Simulation summary

the reaction MoBr3* → MoBr2* + Br* on Mo/N-terminated β-Mo2N(001) by harmonic transition-state theory on optB88-vdW//rev-vdW-DF2 (remark: the same calculation in rev-vdW-DF2 missed its lab check on barriers; no saddle, as the path falls straight to the products; a reactant or product has no intact minimum) -> log10 of the reverse rate constant in s⁻¹ at 300 °C, per site at unit coverages 6.3
amorphous In-Ga-Zn oxide (In:Ga:Zn = 4:1:1), H atom (neighbours Ga at 1.63 Å (which has 4 O), In at 1.93 Å (5 O); nearest O at 2.39 and 2.54 Å) at an O vacancy holding one H (charge -1; as H on metal; the missing O was bonded to 2 In and 2 Ga; nearest metals Ga at 1.8 Å, Ga at 2.2 Å, In at 2.3 Å, In at 2.3 Å and Ga at 3.4 Å) by HSE06 on r2SCAN geometries (remark: such values missed their lab check, which had only other elements; a learned potential made the glass; the structure isn't a minimum in HSE06; it may ionize in a larger cell; metals trap two of the electrons, and in HSE06 such forms are almost never as stable as charge +1) -> ²H quadrupolar coupling constant (C_Q) 0.076 MHz, η_Q 0.26
aqueous-phase [Fe(C₃H₄N₂)(H₂O)₅]2+, octahedral, quintet, ligand bound by 1 ring N, protonated at ring N; ligand, in any protonation state: imidazole by ωB97M-V/SMD//B3LYP-D4 with no outer waters -> HOMO level -8.844 eV, orbital energy of the possibly diffuse LUMO 0.375 eV, ΔG_solv (implicit solvent) -828.9 kJ mol⁻¹, dipole moment relative to the centre of mass 7.60 D
As2Se3 (C2/m), Cu on As's site, on the 4i site with 6 Se neighbours at a mean 2.68 Å by r2SCAN+rVV10 with HSE06 band edges (remark: a charge may not be stable; a lower state may be missing; a further charge may be stable; this method missed its lab check) -> lowest thermodynamically stable charge state -4 e
amorphous Ta2O5, one He atom, at one cell's bottleneck, in a ring of 5 Ta and 5 O atoms, centred 1.84 Å from the nearest atom of the undisturbed glass, closest contact He to O 2.37 Å by rev-vdW-DF2 on r2SCAN+rVV10 geometries (remark: not checked against measurements; a learned potential made the glass) -> bottleneck energy of the easiest permeation path through the glass, relative to the permeant in vacuum 0.39 eV, diffusion activation energy E_D (maximum along the most favourable pathway through the glass, measured from the most stable site) 0.40 eV
clean Ru(0001), surface Ru atom (bonded to 9 Ru, and to Ta of the adsorbate; level with the adsorbate-free surface's top heavy atom) beside intact adsorbed TaF5, adsorbed at an areal density of 0.99/nm² by r2SCAN ΔSCF on r2SCAN+rVV10 geometries (remark: its lab check passed, but had no case like this) -> Ru 3d5/2 core-electron binding energy (CEBE) from E_F on a scale anchored to one measured line 279.48 eV, E_B(Ru 3d5/2) − E_B(substrate Ru 3d5/2) -0.51 eV, initial-state Ru 3d5/2 chemical shift referenced to the substrate signal -0.54 eV, Ru 3d5/2 core-level shift from the substrate line (final-state part only) 0.03 eV
amorphous InGaZnO₄ quenched at 3 K/ps, O atom (neighbours Ga at 1.90 Å (which has 4 O), In at 2.20 Å (7 O), In at 2.21 Å (6 O), In at 2.57 Å (6 O); 3.27 Å from the defect) at an O vacancy (charge 0; the missing O was bonded to 2 Ga and 1 Zn; nearest metals Ga at 1.4 Å, Zn at 1.4 Å, Ga at 2.1 Å, Zn at 3.5 Å and Zn at 3.6 Å) by LAK ΔSCF on r2SCAN geometries (remark: not checked against measurements; a learned potential made the glass) -> O 1s XPS binding energy shift vs. the mean over O atoms in the defect-free film -0.51 eV
amorphous gallium zinc oxide (Ga:Zn = 1:2 in atomic ratio) with interstitial hydrogen by DD-PBE0 (remark: a learned potential made the glass; not checked against measurements) -> σ[ε(+1/-1)] across samples (lowest-energy site for each q, only the hydride for q = -1) 0.22 eV, SD over samples of the (+1/-1) charge-transition level between the most stable sites of each charge 0.22 eV